DFT-r2SCAN predicts that BaLaMnFeO6 in P4/nmm has a net magnetization of 0.00 μB/atom.